DFT results

| crystal | symmetry | case | functional | result | observed |
|---|---|---|---|---|---|
| A-type Y2O3 | P-3m1 | -2.4% uniaxial strain along [1-100] | HSE06 | lattice parameter along the a axis 3.596 Å; unit-cell edge length c 5.869 Å; ρ 5.592 g/cm3; mean NN distance 2.238 Å; shortest Y–neighbor distance in the first coordination shell 2.184 Å; largest Y–ligand distance in the first coordination shell 2.613 Å | unstrained Y2O3 (bixbyite, Ia-3): density 5.04 g/cm³ |
| VPO₅ | P4/nmm, no. 129 | relaxed from P4/n | DSH | theoretical minimum direct energy gap 4.619 eV | - |
| Fe₂InSi | P4/mmm, no. 123 | spin polarisation off | LDA | theoretical band gap 0.00 eV | - |
| YFe₃B₄O₁₂ | R32, no. 155 | 16 GPa | PBEsol | theoretical band gap 0.20 eV | - |
| Mg₂CdZn₂Se₅ | I4̄m2, no. 119 | uniaxial [100] strain of +3.6% | r2SCAN+D4 | theoretical band gap 1.98 eV | - |
| CrCo₇ | P4/mmm, no. 123 | - | PET-OMat-S (machine-learned potential) | second-order elastic constant C44 159.6 GPa; ν_VRH 0.226; longitudinal sound speed in the polycrystalline material 5.941 km s⁻¹; aggregate shear-wave velocity V_S 3.537 km s⁻¹; Debye temperature Θ_D from the average sound velocity 526.9 K | - |
| Ti₁₂FeCo₃ | C2/m, no. 12 | - | vdW-DF | theoretical band gap 0.00 eV | - |
| TaV₂Si₆ | C222, no. 21 | (001) plane strained biaxially by -1.5% | vdW-DF3-opt2 | theoretical band gap 0.00 eV | - |